DFT results

compound  case  functional  remark  result
bare TiN(100)  reaction Mo(CO)6 → Mo(CO)5* + CO* at a full inhibitor layer of pyridine (bound by pyridine → C5H4N* + ½ H2; 4.5 per nm²), less one molecule per cell,, 1.78 nm² cell, gas at 10 Pa  transition-state theory on optB88-vdW//r2SCAN+rVV10  not checked against measurements; with estimated vibrations  base-10 logarithm of the reverse rate coefficient in s⁻¹ at 250 °C 5.9
bare Ru(0001)  reaction Ir(acac)3 → C15H20IrO6* + H* (by C-H scission; Ir(acac)3 = tris(acetylacetonato)iridium), 1.57 nm² cell, gas at 10 Pa  transition-state theory on optB88-vdW//r2SCAN+rVV10  r2SCAN+rVV10 missed its lab check on sticking probabilities  base-10 logarithm of the reverse rate coefficient in s⁻¹ at 250 °C 5.5; log10 of the fraction of impinging molecules that react at 250 °C 0.0
(0001) facet of hexagonal La₂O₃ bearing 10.0 hydroxyl (OH) groups per square nanometer  reaction [C6H6N]* + MoCl5 → Cl* + [C6H6N]MoCl4 at a full inhibitor layer of aniline (bound by aniline + OH* → C6H6N* + H2O; 3.3 per nm²), cell footprint 1.20 nm², gas pressure set to 10 Pa  transition-state theory on r2SCAN+rVV10  not checked against measurements; from a constrained structure, not a true saddle; other bonds change too; the constraint may raise the top; the slab has a lower form; the surface has many forms, and lower ones may exist; with estimated vibrations  base-10 logarithm of the reverse rate coefficient in s⁻¹ at 400 °C -4.5
bare Cu(100) surface  reaction C4H9S* → C4H9* + S* at a full inhibitor layer of butanethiol (bound by BuSH → C4H9S* + ½ H2; 5.9 per nm²), surface cell area 1.01 nm²  transition-state theory on r2SCAN+rVV10  this method missed its lab check on layers' densities and losses; the products may lie far above their lowest places; with estimated vibrations  base-10 logarithm of the reverse rate coefficient in s⁻¹ at 250 °C 8.3